DFT results

SevenNet-l3i5 (machine-learned potential) run on Ga5PAs4 in R3m (remark: without LO-TO splitting) finished: highest-frequency Γ mode without LO–TO splitting = 332 1/cm
MACE-MPA-0 (machine-learned potential) run on VWHfC3 in P-3m1, at 5 GPa (remark: without LO-TO splitting) finished: highest-frequency Γ mode without LO–TO splitting = 658 1/cm